When a defect pair of a Ge-for-La substitution and a H interstitial in hexagonal lanthanum sesquioxide (global-minimum configuration found for each charge state) is calculated with DD-r2SCAN (remark: not checked against measurements), the lowest principal elastic dipole moment at charge +2 and E<sub>F</sub> = E<sub>v</sub> (positive sign: defect expands the lattice) is -6.9 eV, the intermediate principal component of the defect elastic dipole in charge state +2, Fermi energy at the valence-band maximum, positive for a defect that expands the host is -4.6 eV and the largest principal value of the elastic dipole tensor in charge state +2 with the Fermi level at the VBM (positive for lattice expansion) is 8.0 eV.
We ran ωB97M-V//ωB97X-D3(BJ) on the gas-phase dissociation Hf(OMe)3(SMe)⁻ → Hf(OMe)2(SMe)⁻ + OCH3 (remark: not checked against measurements; the ion is at best metastable; a dipole-bound anion wouldn't show in this basis) and found that its fragmentation energy at 0 K is 4.37 eV.
We ran r2SCAN+rVV10 on a neutral Zn atom on Ga's site in GaAs (001) (clean, c(4x4) alpha phase) (surface supercell of 1.28 nm²) and found that its mean bond distance from Zn in the top atomic layer to neighbouring host atoms is 2.43 Å, its average Zn–host bond length for Zn in the third atomic layer is 2.45 Å, its mean length of the Zn atom's bonds to the host (in the fifth atomic layer) is 2.43 Å, its mean length of the Zn atom's bonds to the host (in the seventh atomic layer) is 2.43 Å and its mean length of the Zn atom's bonds to the host (in the ninth atomic layer) is 2.42 Å.
We ran r2SCAN+rVV10 on rescaled rev-vdW-DF2 geometries on the Zn_Ni defect 0.3 Å beneath the Ni/Si-terminated (111) surface of NiSi (shortest axis b, longest axis c, zinc relaxes out of the lattice site) (remark: the same calculation in rev-vdW-DF2 missed its lab check on pure metals) and found that its E<sub>f</sub>(Zn_Ni) vs. solid Zn and FM bulk Ni is 0.96 eV and its seg. energy (ref. like site at depth 4.0 Å, negative favors this site) is -1.14 eV.
When a Ru monomer on Pt(100) is calculated with RPBE (remark: the same calculation in r2SCAN+rVV10 missed its lab check on metal adatoms), the adsorption energy relative to the free atom (negative = bound) is -4.926 eV.
We ran RPBE//rev-vdW-DF2 on the decomposition of adsorbed CHNH<sub>2</sub> to adsorbed CHNH and adsorbed H on silicon-terminated TiSi(210) (indexed with b < c < a) (remark: not checked against measurements) and found that its reaction energy E<sub>rxn</sub>, non-interacting separate adsorbates is 0.38 eV.
When a C atom (bonded to 3 H and C) of intact adsorbed acetic acid on pristine monoclinic HfO<sub>2</sub>(-111) (surface coverage 0.76 nm⁻²) is calculated with r2SCAN+rVV10 (remark: at best metastable, as a reacted form is lower), the C–H bond length is 1.09 Å, the carbon–carbon bond length is 1.51 Å and the height relative to the topmost heavy atom of the surface before adsorption is 2.3 Å.
We ran r²SCAN on an O atom (bonded to 1 In, 1 Ga and 2 Zn; to 1 In, 1 Ga and 1 Zn without the defect; 3.66 Å from the defect) at interstitial H (charge -1; as a hydroxyl; nearest metals Zn at 2.5 Å, Zn at 2.5 Å, Zn at 3.2 Å, Ga at 3.6 Å and In at 3.6 Å) in a-InGaZnO<sub>4</sub> at a low density of 4.75 g/cm³ (remark: such values missed their lab check; a learned potential made the glass; metals trap two of the electrons, and in HSE06 such forms are almost never as stable as charge +1; the sign means little, as η is near 1) and found that its oxygen-17 quadrupolar coupling C_Q is -3.94 MHz and its asymmetry parameter η of the electric field gradient tensor is 0.94.
When CsCl-type CdCa (relaxed using the r2SCAN functional) is calculated with LAK, the average Fermi velocity is 9.32 ×10⁵ m/s.
We ran r2SCAN+rVV10 on a surface Si atom (bonded to 3 Si, and to Hf of the adsorbate; 0.1 Å below the adsorbate-free surface's top heavy atom; one of 2 alike) beside intact adsorbed HfCl4 on clean Si(100)-p(2×2) with buckled dimers (surface coverage 0.85 nm⁻²) (remark: at best metastable, as a reacted form is lower) and found that its minimum Si–Si bond length is 2.37 Å, its upper end of the Si–Si bond-length range is 2.40 Å and its Si–Hf bond length to the adsorbate is 2.99 Å.
When a Si•(Si₂Ge) dangling bond near the HfO<sub>2</sub>/SiO<sub>2</sub>/Si<sub>0.5</sub>Ge<sub>0.5</sub>(001) interface with the Si<sub>0.5</sub>Ge<sub>0.5</sub> held to the Si in-plane lattice (0.6 Å into the Si0.5Ge0.5 from interface 4, the lower (001) face of Si0.5Ge0.5 against SiO2, total charge 0, reaction: Si• + H2 → Si-H + H) is calculated with LC-ωPBE (remark: one path at one site in one model; the released atom ends up bonded, not free; the same calculation in HSE06 missed its lab check), the ΔE<sub>IS</sub> vs. DB⁰ + H<sub>2</sub>(g) is 0.30 eV and the reaction energy referenced to isolated reactants, with the products fully separated is 1.07 eV.
We ran RPBE//rev-vdW-DF2 on splitting of Ti(CH<sub>3</sub>)(NH<sub>3</sub>)Cl<sub>3</sub>* into Ti(NH<sub>3</sub>)Cl<sub>3</sub>* + CH<sub>3</sub>* on the mixed nitrogen/titanium-terminated TiN(100) surface (remark: this method puts whole depositions too far uphill) and found that its reaction energy E<sub>rxn</sub>, non-interacting separate adsorbates is 0.61 eV.
We ran transition-state theory on HSE06-D3(BJ)//r2SCAN+rVV10 on the reaction Ru(PhEt)(Et-chd) → RuC8H12* + C8H10* (Ru(PhEt)(Et-chd) = (1-ethyl-1,4-cyclohexadiene)(ethylbenzene)ruthenium) on a-Ta<sub>2</sub>O<sub>5</sub> slab with 4.7 surface OH per nm² (1.27 nm² slab cell, gas phase at 10 Pa) (remark: r2SCAN+rVV10 missed its lab check on sticking probabilities; a by-product's leaving isn't counted; a lower path may exist; crowded by its periodic images; one patch of a glass that a learned potential made; the product can fall back, so it assumes a further step that takes 1 s; the saddle may be that of another motion; the slab has a lower form; with estimated vibrations) and found that its log₁₀ of the net reaction rate per surface site (s⁻¹) at 150 °C, side reactions ignored is -15.5, its log₁₀ of the net reaction rate per surface site (s⁻¹) at 250 °C, side reactions ignored is -12.8, its log₁₀ of the net reaction rate per surface site (s⁻¹) at 350 °C, side reactions ignored is -12.6 and its log₁₀ of the net reaction rate per surface site (s⁻¹) at 450 °C, side reactions ignored is -13.0.
We ran r²SCAN on a defect pair of a F-for-O substitution and a P-for-Si substitution in Si<sub>2</sub>N<sub>2</sub>O (disilicon dinitride oxide) [#36] (q = -2) (remark: such values missed their lab check; the frozen core may make Si's shifts 10 to 20% too large) and found that its Si 2p XPS binding energy shift from the pristine host (initial-state approximation, one atom 3.3 Å away from the defect center) is -0.80 eV.
When a Si dangling bond (backed by three Si) near the interface of HfO2 on Si(001) (0.7 Å into the Si from interface 2, the lower (001) face of Si against HfO2, total charge 0, reaction: Si• + NH3 → Si-NH2 + H) is calculated with r²SCAN (remark: one path at one site in one model; the released atom ends up bonded, not free; not checked against measurements), the ΔE<sub>rxn</sub> is -0.09 eV.
We ran r²SCAN on a Ge dangling bond (backed by three Ge) with added H near the interface of GeO2 on Ge(001) (model 2) (Ge side of interface 2, d = 0.0 Å) (remark: one site in one model; shallow levels aren't counted; a lower structure may be missing) and found that its charge state stable for all Fermi levels in the Ge band gap is 0.00 e.
We ran r2SCAN+SOC + Boltzmann transport with a constant relaxation time on OsYB<sub>4</sub> [#55] (after r2SCAN structural relaxation, unit cell with c < a < b) (remark: the same calculation in r2SCAN missed its lab check on Hall coefficients for a constant mean free path) and found that its low-field Hall coefficient R<sub>0</sub> for H ∥ a at T = 295 K is -4.97 ×10⁻¹⁰ m³/C, its 295 K ordinary Hall coeff. (low field, B along b, − for electrons, + for holes) is -4.48 ×10⁻¹⁰ m³/C, its ordinary Hall resistivity per unit field ρ<sub>H</sub>/B at 295 K for weak B along c (negative for electron-like conduction) is -13.4 ×10⁻¹⁰ m³/C and its directionally averaged low-field Hall coefficient R<sub>0</sub> at T = 295 K is -7.60 ×10⁻¹⁰ m³/C.
When a Ga atom (neighbours O at 1.78, 1.88 and 1.93 Å; nearest metal Ga at 2.97 Å; 1.7 Å from the defect) with the most spin in its sphere at an O vacancy (charge +1; the missing O was bonded to 4 Ga; nearest metals Ga at 1.7 Å, Ga at 2.1 Å, Ga at 2.2 Å, Ga at 2.3 Å and Ga at 3.3 Å) in am-Ga<sub>2</sub>O<sub>3</sub> is calculated with HSE06 on r2SCAN geometries (remark: not checked against measurements; a learned potential made the glass; this method's Ga and In couplings were 30 to 70% too small in two measured radicals; the isotropic part lacks core polarization; this form is never the stable one in HSE06), the isotropic ⁶⁹Ga hyperfine interaction A<sub>iso</sub> is 2678 MHz, the ⁶⁹Ga principal HFCC (smallest in magnitude) is 2597 MHz, the ⁶⁹Ga hyperfine tensor eigenvalue of second-largest magnitude is 2598 MHz and the largest-magnitude principal component of the gallium-69 hyperfine interaction is 2837 MHz.
We ran r2SCAN+rVV10//rev-vdW-DF2 on MoOBr<sub>3</sub>(ads) → MoOBr<sub>2</sub>(ads) + Br(ads) on Mo(110) at a C precoverage of 8.9 nm⁻² (A = 1.12 nm²) (remark: the same calculation in rev-vdW-DF2 missed its lab check on clean surfaces' barriers; the surface itself rearranges; the layer rearranges into a higher form than its reference, and a lower one may exist; an adsorbed state may be short-lived; the layer rearranges into a lower form than its reference; the layer has a lower arrangement that the search missed; may include a further rebuilding of the surface) and found that its reverse E<sub>a</sub> relative to isolated adsorbed products is 1.15 eV.
We ran CCSD(T)//PBE0-D3(BJ) on the gas-phase reaction Si(nPr)F3 → SiF3 + nPr and found that its bond dissociation enthalpy (BDE) at 298 K is 411.8 kJ/mol.
We ran unimolecular rate theory on ωB97M-V//PBE0-D3(BJ) on gaseous CH3CHO (at 10 Pa with 100 Pa N<sub>2</sub> as the bath gas) (remark: this method missed its lab check on main-group rates; faster routes may be missing) and found that its log10(k<sub>max</sub> / s⁻¹) for total one-step unimolecular decomposition at 100 °C, with k<sub>max</sub> an upper bound is -32.8, its log10(k<sub>max</sub> / s⁻¹) for total one-step unimolecular decomposition at 200 °C, with k<sub>max</sub> an upper bound is -22.6, its log10(k<sub>max</sub> / s⁻¹) for total one-step unimolecular decomposition at 300 °C, with k<sub>max</sub> an upper bound is -16.1 and its log10(k<sub>max</sub> / s⁻¹) for total one-step unimolecular decomposition at 400 °C, with k<sub>max</sub> an upper bound is -11.5.
When the fcc Cu/fcc Rh (001) interface (listed from the bottom up, coherent, strained by up to 3.1%, close-packed rows parallel) is calculated with r2SCAN + Landauer transport (remark: this method missed its lab check; an idealized interface), the specific resistance is 0.500 fΩ m², the average reflection probability R for electrons incident from the lower Cu side is 20.8 %, the mean electron reflectivity seen from the upper Rh is 65.5 % and the ballistic Landauer conductance per unit area is 0.8620 ×10¹⁵ S/m².
We ran r2SCAN+rVV10 on Pca2₁ HfO<sub>2</sub> with 3.12% Sr on cation sites, compensated by vacancies on 1.56% of O sites (+2% biaxial strain relative to the polar phase's (111) plane, lowest-energy orientation for this phase, one Hf<sub>31</sub>SrO<sub>63</sub> SQS cell) (remark: not checked against measurements) and found that its ΔE vs. polar Pca21 film is 0.0 meV per formula unit.
We ran HISS on an As dangling bond (backed by three Ga) near the interface of HfO2 on GaAs(110) (1.2 Å into the GaAs from interface 2, the lower (110) face of GaAs against HfO2, total charge +1, reaction: As-H + H in a bond of the channel → bare As + H2) (remark: one path at one site in one model; the bonds that change differ from those named; the H2 is bound to the site; a doubtful saddle; no saddle lies above both ends; a lower spin state wasn't relaxed; not checked against measurements) and found that its transition state energy (E<sub>TS</sub>) with respect to the isolated neutral DB, gaseous H<sub>2</sub> and a hole at the GaAs valence band edge is 0.70 eV.
When the reaction Cu(P(CH3)3)(acac)* → Cu(P(CH3)3)* + acac* on Al-terminated θ-CuAl2(001) (acac: acetylacetonate) is calculated with harmonic transition-state theory on r2SCAN+rVV10//rev-vdW-DF2 (remark: the same calculation in rev-vdW-DF2 missed its lab check on barriers; a bond is so stretched that an adsorbate may be little more than its pieces; the barrier may be too low, as DFT didn't follow the whole path), the log10 k<sub>fwd</sub> (s⁻¹) at 200 °C is 10.6, the log10 k<sub>fwd</sub> (s⁻¹) at 300 °C is 10.9 and the log10 k<sub>fwd</sub> (s⁻¹) at 400 °C is 11.2.
We ran r2SCAN+rVV10 on w-GaN:In with In at 16.7% of cation sites ((0001) film, ε<sub>xx</sub> = ε<sub>yy</sub> = 0%, single SQS cell (Ga<sub>40</sub>In<sub>8</sub>N<sub>48</sub>)) and found that its V/N<sub>cation</sub> is 23.86 Å^3, its c/a ratio is 1.625, its mean u parameter is 0.3773 and its mean biaxial stress (tension positive) is 0.0 GPa.
When the Σ15 (5-12)[11-2] symmetric tilt grain boundary in fluorite CoSi2 is calculated with PBEsol (remark: not checked against measurements; may include another fault beside the boundary; a lower structure may exist), the grain-boundary energy, γ<sub>GB</sub> is 1.346 J/m².
We ran r2SCAN+rVV10 on a vacuum-separated Hf<sub>0.5</sub>Zr<sub>0.5</sub>O<sub>2</sub> (010) slab containing 6 cation layers and constructed from the monoclinic structure (space group P21/c) (alternating Hf and Zr planes, 1 O adsorbed as peroxide on each surface per 27 Å² cell) (remark: not checked against measurements) and found that its surface stress σ<sub>s</sub> parallel to the 5.11 Å side of the cell (+ tensile, − compressive) is 0.62 N/m, its surface stress perpendicular to the 5.11 Å cell edge (tensile positive) is 5.07 N/m and its magnitude of the surface stress f<sub>xy</sub> (x along the 5.11 Å cell edge) is 0.05 N/m.
We ran r²SCAN on an O atom (bonded to 4 Zn; 2.65 Å from the defect) at an O vacancy holding one H (charge +1; as H on metal; the missing O was bonded to 2 Ga and 2 Zn; nearest metals Ga at 1.8 Å, Ga at 2.3 Å, Zn at 2.3 Å, Zn at 2.5 Å and Zn at 3.2 Å) in amorphous In-Ga-Zn oxide (In:Ga:Zn = 1:3:6) (remark: not checked against measurements; a learned potential made the glass; without the cell's charged background, about 0.2 eV higher per unit of positive charge; with the core hole its sign may differ) and found that its initial-state O 1s core-level shift (CLS) from the mean O binding energy in the defect-free film is -0.01 eV and its initial-state oxygen 1s core-electron binding energy minus that of the same atom without the defect is -0.04 eV.
We ran r²SCAN on layered hexagonal AlN doped with 16.7 cat% In, held flat (wz (0001) in-plane lattice, ε<sub>∥</sub> = -3%, 1 SQS, Al<sub>40</sub>In<sub>8</sub>N<sub>48</sub>) (remark: not checked against measurements) and found that its a-axis lattice constant is 3.081 Å and its c-axis lattice parameter is 5.571 Å.
We ran r2SCAN+rVV10 on AlEt3 adsorbed on bare α-quartz SiO2(0001), closed by siloxane bridges (adsorbed as the whole molecule, 0.70 per square nanometre) (remark: not checked against measurements; counts from the monomer, though the vapour can be largely dimers) and found that its adsorption energy E<sub>ads</sub> (negative = exothermic) is -0.68 eV.
We ran ωB97X-D3(BJ) on gaseous NHCl (name: chlorohydridonitrogen) and found that its ω<sub>harm</sub> (mode 1 of 3, numbered by increasing wavenumber) is 808 1/cm, its ω<sub>harm</sub> (mode 2 of 3, numbered by increasing wavenumber) is 1299 1/cm and its ω<sub>harm</sub> (mode 3 of 3, numbered by increasing wavenumber) is 3407 1/cm.